DFT results

Compound & Space group & System & Theory & Remark & Result & expt. \\
\hline
MgHfRe2Fe2 & Pm & - & rev-vdW-DF2 & - & net moment 0.22 μB per atom & - \\
tetragonal zircon bismuth orthovanadate & I4$_{1}$/amd & (110) facet, 7.7 Å thick & HSE06 hybrid DFT & - & electron affinity 4.90 eV & - \\
SnSSe & P3m1 & 2D sheet, 4-layer-thick film & PET-OMAD-S+D3(BJ) (machine-learned potential) & - & cleavage energy 0.54 J/m² & - \\
BaPCl & Cc & - & DFT (PBEsol) & - & energy of formation -1.05 eV per atom & - \\
MgZnO2 & P3m1 & Ag substituting for Zn, under +3% of biaxial strain in the (0001) plane, 1 in 9 & DFT (PBEsol) & - & lattice constant a 3.365 Å; lattice constant c 4.892 Å; mean distance from the doped site to its 4 nearest neighbours 2.198 Å; change in volume per atom -0.197 % & - \\
NbMoS$_{4}$ (niobium molybdenum sulfide) & C2/m & - & DFT-LDA & doubtful & density of states within about 0.4 eV of the Fermi level 0.447 states/eV per atom & - \\
Li2PNO2 & Cmc21 & neutral N vacancy, 48-atom cell, from the pure elements & r2SCAN+D3(BJ)-ATM & doubtful: it includes the strain energy of another functional's geometry & defect formation energy 4.44 eV & - \\
CoSbS (cobalt sulfoantimonide) & P2$_{1}$3 & - & SevenNet-l3i5 (machine-learned potential) & - & energy of formation -0.37 eV per atom & - \\
Mg$_{2}$PBr & R3m & (11$\bar{2}$0) facet, 12.7 Å thick & DFT (PBE) & - & surface energy 0.34 J/m² & - \\
BaAg$_{2}$SnSe$_{4}$ (barium silver tin selenide) & I222 & - & PBE+D3(BJ) & - & calculated gap between filled and empty levels 0.178 eV & - \\
NiO (nickel monoxide) & Fm$\bar{3}$m & (110) facet, 7.4 Å thick & DFT (PBE) & not the ground state; doubtful & calculated band gap 0.00 eV & bulk NiO (NaCl type, Fm-3m): band gap = 4.0 eV (approximate experimental value) \\
Cu$_{8}$SbAs$_{3}$ & Amm2 & P at the As position (site 1 of 2), 1 out of 6 & DFT (PBE) & - & lattice constant a 3.851 Å; lattice constant b 7.744 Å; lattice constant c 11.99 Å; mean distance from the doped site to its 9 nearest neighbours 2.556 Å; change in volume per atom -0.864 % & - \\